At the SCAN+rVV10 level, SrMgSSe (space group R3m, no. 160) shows an E_f of -1.93 eV per atom.
According to optPBE-vdW, trichromium dicarbide (space group Cmcm, no. 63) (remark: doubtful: it includes the strain energy of another functional's geometry) has an E_f of -0.13 eV per atom. Experimentally, Cr3C2 (Pnma) has a formation enthalpy of -92.1 kJ/mol (298 K).
At the DFT-HSE06 level, Sr2MgGa3 (space group Cm, no. 8) shows an E_f of -0.40 eV per atom.
According to DFT-r2SCAN, Hf2IrGa3 (space group R-3m, no. 166) has an E_f of -0.62 eV per atom.
According to PET-MAD-S 1.6 (machine-learned potential), NbV2Sb (space group Cmcm, no. 63) has an E_f of -0.02 eV per atom.
According to RPA@r2SCAN, Pd5Pt (space group P-62m) has an E_f of 0.01 eV per atom.
According to vdW-DF3-opt2, Hg3SeTe2 (space group Cc, no. 9) (remark: doubtful: it includes the strain energy of another functional's geometry) has an E_f of -0.08 eV per atom.
According to DFT-PBEsol, ScTiCo2 (space group P4/mmm, no. 123) has an E_f of -0.41 eV per atom.